DFT results

Ru(dmbd)(CO)3 adsorbed on Ru(10-11), dmbd: 2,3-dimethylbutadiene | detailed balance with unit sticking on r2SCAN+rVV10//rev-vdW-DF2 (remark: the same calculation in rev-vdW-DF2 missed its lab check on binding energies; some starts fell apart, so it may be short-lived) | log10 of the desorption rate constant in s⁻¹ (200 °C): -35.3 | log10 of the desorption rate constant in s⁻¹ (300 °C): -25.5 | log10 of the desorption rate constant in s⁻¹ (400 °C): -18.7
SiF3N(CH3)2/RhSi(011) (MnP-type, Si-terminated, axes b < a < c) | detailed balance with unit sticking on r2SCAN+rVV10//rev-vdW-DF2 (remark: the same calculation in rev-vdW-DF2 missed its lab check on binding energies) | log10 of the desorption rate constant in s⁻¹ (200 °C): 7.3 | log10 of the desorption rate constant in s⁻¹ (300 °C): 9.1 | log10 of the desorption rate constant in s⁻¹ (400 °C): 10.4
CH3CCCCH_ads on molybdenum (110) | detailed balance with unit sticking on RPBE//rev-vdW-DF2 (remark: the same calculation in rev-vdW-DF2 missed its lab check on binding energies) | log10 of the desorption rate constant in s⁻¹ (200 °C): -25.6 | log10 of the desorption rate constant in s⁻¹ (300 °C): -17.9 | log10 of the desorption rate constant in s⁻¹ (400 °C): -12.4
TiBr4 adsorbate on γ-phase TiAl(110) with Al termination | detailed balance with unit sticking on r2SCAN+rVV10//rev-vdW-DF2 (remark: the same calculation in rev-vdW-DF2 missed its lab check on binding energies; the slab's lower magnetic state isn't used) | log10 of the desorption rate constant in s⁻¹ (200 °C): -9.1 | log10 of the desorption rate constant in s⁻¹ (300 °C): -4.5 | log10 of the desorption rate constant in s⁻¹ (400 °C): -1.3
NH3* on Si-terminated NbSi2(10-12) | detailed balance with unit sticking on RPBE//rev-vdW-DF2 (remark: the same calculation in rev-vdW-DF2 missed its lab check on binding energies) | log10 of the desorption rate constant in s⁻¹ (200 °C): 12.0 | log10 of the desorption rate constant in s⁻¹ (300 °C): 12.6 | log10 of the desorption rate constant in s⁻¹ (400 °C): 13.0
CH3C(CH2)NC(CH3)NCCH2 on Ni-terminated delta-Ni2Si(100) (axes b < a < c) | detailed balance with unit sticking on r2SCAN+rVV10//rev-vdW-DF2 (remark: the same calculation in rev-vdW-DF2 missed its lab check on binding energies) | log10 of the desorption rate constant in s⁻¹ (200 °C): -20.8 | log10 of the desorption rate constant in s⁻¹ (300 °C): -13.4 | log10 of the desorption rate constant in s⁻¹ (400 °C): -8.3
AlHF2/CoAl(110) with mixed Al/Co termination | detailed balance with unit sticking on optB88-vdW//rev-vdW-DF2 (remark: the same calculation in rev-vdW-DF2 missed its lab check on binding energies) | log10 of the desorption rate constant in s⁻¹ (200 °C): -10.1 | log10 of the desorption rate constant in s⁻¹ (300 °C): -5.4 | log10 of the desorption rate constant in s⁻¹ (400 °C): -2.2
surface-bound SiH3Br on (210)-oriented TiSi (silicon termination, axial lengths b < c < a) | detailed balance with unit sticking on RPBE//rev-vdW-DF2 (remark: the same calculation in rev-vdW-DF2 missed its lab check on binding energies) | log10 of the desorption rate constant in s⁻¹ (200 °C): 10.5 | log10 of the desorption rate constant in s⁻¹ (300 °C): 11.6 | log10 of the desorption rate constant in s⁻¹ (400 °C): 12.3
N2O_ads on copper (111) | detailed balance with unit sticking on r2SCAN+rVV10//rev-vdW-DF2 (remark: the same calculation in rev-vdW-DF2 missed its lab check on binding energies) | log10 of the desorption rate constant in s⁻¹ (200 °C): 12.1 | log10 of the desorption rate constant in s⁻¹ (300 °C): 12.3 | log10 of the desorption rate constant in s⁻¹ (400 °C): 12.5
SiH3F adsorbed on Si-terminated tetragonal WSi2(112) | detailed balance with unit sticking on rev-vdW-DF2 (remark: this method missed its lab check on binding energies) | log10 of the desorption rate constant in s⁻¹ (200 °C): 12.2 | log10 of the desorption rate constant in s⁻¹ (300 °C): 12.6 | log10 of the desorption rate constant in s⁻¹ (400 °C): 12.8
cyclo[CH(SiH3)CHCHCHCH] adsorbed on Si-terminated NiSi2(111) | detailed balance with unit sticking on rev-vdW-DF2 (remark: this method missed its lab check on binding energies) | log10 of the desorption rate constant in s⁻¹ (200 °C): 4.9 | log10 of the desorption rate constant in s⁻¹ (300 °C): 7.2 | log10 of the desorption rate constant in s⁻¹ (400 °C): 8.8
H2O on β-Mo2N(001) with both Mo and N atoms in the terminating layer | detailed balance with unit sticking on r2SCAN+rVV10//rev-vdW-DF2 (remark: the same calculation in rev-vdW-DF2 missed its lab check on binding energies) | log10 of the desorption rate constant in s⁻¹ (200 °C): 6.1 | log10 of the desorption rate constant in s⁻¹ (300 °C): 7.7 | log10 of the desorption rate constant in s⁻¹ (400 °C): 8.7
Al(N(CH3)2)Cl2 adsorbed on Al/Ir-terminated IrAl(110) | detailed balance with unit sticking on optB88-vdW//rev-vdW-DF2 (remark: the same calculation in rev-vdW-DF2 missed its lab check on binding energies) | log10 of the desorption rate constant in s⁻¹ (200 °C): -8.6 | log10 of the desorption rate constant in s⁻¹ (300 °C): -3.9 | log10 of the desorption rate constant in s⁻¹ (400 °C): -0.7
CF2O_ads on tungsten (110) | detailed balance with unit sticking on optB88-vdW//rev-vdW-DF2 (remark: the same calculation in rev-vdW-DF2 missed its lab check on binding energies; some starts fell apart, so it may be short-lived) | log10 of the desorption rate constant in s⁻¹ (200 °C): 2.5 | log10 of the desorption rate constant in s⁻¹ (300 °C): 5.0 | log10 of the desorption rate constant in s⁻¹ (400 °C): 6.7
H2/CoSi2(110) with mixed Co/Si termination | detailed balance with unit sticking on RPBE//rev-vdW-DF2 (remark: the same calculation in rev-vdW-DF2 missed its lab check on binding energies) | log10 of the desorption rate constant in s⁻¹ (200 °C): 13.1 | log10 of the desorption rate constant in s⁻¹ (300 °C): 13.3 | log10 of the desorption rate constant in s⁻¹ (400 °C): 13.5
cyclo-CH2CH2CH2CH2CHCH adsorption structure on Ir(211) | detailed balance with unit sticking on optB88-vdW//rev-vdW-DF2 (remark: the same calculation in rev-vdW-DF2 missed its lab check on binding energies) | log10 of the desorption rate constant in s⁻¹ (200 °C): -4.2 | log10 of the desorption rate constant in s⁻¹ (300 °C): -0.4 | log10 of the desorption rate constant in s⁻¹ (400 °C): 2.1
CH3CH2CH2CH3/TiN(100) with mixed N/Ti termination | detailed balance with unit sticking on r2SCAN+rVV10//rev-vdW-DF2 (remark: the same calculation in rev-vdW-DF2 missed its lab check on binding energies) | log10 of the desorption rate constant in s⁻¹ (200 °C): 10.4 | log10 of the desorption rate constant in s⁻¹ (300 °C): 11.3 | log10 of the desorption rate constant in s⁻¹ (400 °C): 11.8
Al(Me-amd)(CH3)2 adsorbed on Co(0001), Me-amd: N,N'-dimethylacetamidinate | detailed balance with unit sticking on rev-vdW-DF2 (remark: this method missed its lab check on binding energies) | log10 of the desorption rate constant in s⁻¹ (200 °C): 3.8 | log10 of the desorption rate constant in s⁻¹ (300 °C): 6.8 | log10 of the desorption rate constant in s⁻¹ (400 °C): 8.8
MoO2Cl2 adsorbed on the (110) facet of tetragonal-phase MoSi2 terminated by molybdenum and silicon | detailed balance with unit sticking on rev-vdW-DF2 (remark: this method missed its lab check on binding energies) | log10 of the desorption rate constant in s⁻¹ (200 °C): -20.1 | log10 of the desorption rate constant in s⁻¹ (300 °C): -13.4 | log10 of the desorption rate constant in s⁻¹ (400 °C): -8.7
AlBrCl2* on Al-terminated Al3Ta(110) | detailed balance with unit sticking on r2SCAN+rVV10//rev-vdW-DF2 (remark: the same calculation in rev-vdW-DF2 missed its lab check on binding energies) | log10 of the desorption rate constant in s⁻¹ (200 °C): -8.5 | log10 of the desorption rate constant in s⁻¹ (300 °C): -4.1 | log10 of the desorption rate constant in s⁻¹ (400 °C): -1.0
CH3CH2CHCH2_ads on rhodium (211) | detailed balance with unit sticking on rev-vdW-DF2 (remark: this method missed its lab check on binding energies) | log10 of the desorption rate constant in s⁻¹ (200 °C): -1.2 | log10 of the desorption rate constant in s⁻¹ (300 °C): 2.0 | log10 of the desorption rate constant in s⁻¹ (400 °C): 4.3
cyclo[CH(SiCl3)CHCHCHCH] adsorbed on Si-terminated ZrSi2(021) (axes c < a < b) | detailed balance with unit sticking on optB88-vdW//rev-vdW-DF2 (remark: the same calculation in rev-vdW-DF2 missed its lab check on binding energies) | log10 of the desorption rate constant in s⁻¹ (200 °C): 3.5 | log10 of the desorption rate constant in s⁻¹ (300 °C): 6.2 | log10 of the desorption rate constant in s⁻¹ (400 °C): 8.0
AlH3(N(CH3)3) adsorbate on the Al/Sc-terminated (111) surface of Al3Sc | detailed balance with unit sticking on r2SCAN+rVV10//rev-vdW-DF2 (remark: the same calculation in rev-vdW-DF2 missed its lab check on binding energies; some starts fell apart, so it may be short-lived) | log10 of the desorption rate constant in s⁻¹ (200 °C): 0.4 | log10 of the desorption rate constant in s⁻¹ (300 °C): 3.3 | log10 of the desorption rate constant in s⁻¹ (400 °C): 5.3
MoO2I* on Si-terminated Mo5Si3(110) | detailed balance with unit sticking on RPBE//rev-vdW-DF2 (remark: the same calculation in rev-vdW-DF2 missed its lab check on binding energies) | log10 of the desorption rate constant in s⁻¹ (200 °C): -9.6 | log10 of the desorption rate constant in s⁻¹ (300 °C): -4.5 | log10 of the desorption rate constant in s⁻¹ (400 °C): -1.0
surface-bound SiH2Br2 on (210)-oriented HfSi (silicon termination, axial lengths b < c < a) | detailed balance with unit sticking on optB88-vdW//rev-vdW-DF2 (remark: the same calculation in rev-vdW-DF2 missed its lab check on binding energies; some starts fell apart, so it may be short-lived) | log10 of the desorption rate constant in s⁻¹ (200 °C): -4.0 | log10 of the desorption rate constant in s⁻¹ (300 °C): -0.4 | log10 of the desorption rate constant in s⁻¹ (400 °C): 2.1
atomic Cl adsorbed on Ru/Si-terminated CsCl-type RuSi(110) | detailed balance with unit sticking on rev-vdW-DF2 (remark: this method missed its lab check on binding energies) | log10 of the desorption rate constant in s⁻¹ (200 °C): -18.1 | log10 of the desorption rate constant in s⁻¹ (300 °C): -12.5 | log10 of the desorption rate constant in s⁻¹ (400 °C): -8.6
Al(iPr-amd)Cl2* on the mixed Al/Ni termination of NiAl(110), iPr-amd: N,N'-diisopropylacetamidinate | detailed balance with unit sticking on rev-vdW-DF2 (remark: this method missed its lab check on binding energies) | log10 of the desorption rate constant in s⁻¹ (200 °C): 8.3 | log10 of the desorption rate constant in s⁻¹ (300 °C): 10.3 | log10 of the desorption rate constant in s⁻¹ (400 °C): 11.7
CH3CHCHC(CH3)O/RhAl(110) with mixed Al/Rh termination | detailed balance with unit sticking on rev-vdW-DF2 (remark: this method missed its lab check on binding energies) | log10 of the desorption rate constant in s⁻¹ (200 °C): 1.2 | log10 of the desorption rate constant in s⁻¹ (300 °C): 4.3 | log10 of the desorption rate constant in s⁻¹ (400 °C): 6.5
SiHF3 adsorbed on Si-terminated TaSi2(10-12) | detailed balance with unit sticking on r2SCAN+rVV10//rev-vdW-DF2 (remark: the same calculation in rev-vdW-DF2 missed its lab check on binding energies; some starts fell apart, so it may be short-lived) | log10 of the desorption rate constant in s⁻¹ (200 °C): 12.8 | log10 of the desorption rate constant in s⁻¹ (300 °C): 13.1 | log10 of the desorption rate constant in s⁻¹ (400 °C): 13.2
Ir(CH2CHCH2)(CO)3 on the Si-terminated IrSi(011) surface (axes b < a < c) | detailed balance with unit sticking on rev-vdW-DF2 (remark: this method missed its lab check on binding energies) | log10 of the desorption rate constant in s⁻¹ (200 °C): -10.0 | log10 of the desorption rate constant in s⁻¹ (300 °C): -4.7 | log10 of the desorption rate constant in s⁻¹ (400 °C): -1.0
CO on the Si-terminated PtSi(011) surface (axes b < a < c) | detailed balance with unit sticking on r2SCAN+rVV10//rev-vdW-DF2 (remark: the same calculation in rev-vdW-DF2 missed its lab check on binding energies) | log10 of the desorption rate constant in s⁻¹ (200 °C): 7.7 | log10 of the desorption rate constant in s⁻¹ (300 °C): 9.0 | log10 of the desorption rate constant in s⁻¹ (400 °C): 9.9
CH3F/NiSi(111) with mixed Ni/Si termination | detailed balance with unit sticking on r2SCAN+rVV10//rev-vdW-DF2 (remark: the same calculation in rev-vdW-DF2 missed its lab check on binding energies) | log10 of the desorption rate constant in s⁻¹ (200 °C): 11.5 | log10 of the desorption rate constant in s⁻¹ (300 °C): 11.9 | log10 of the desorption rate constant in s⁻¹ (400 °C): 12.1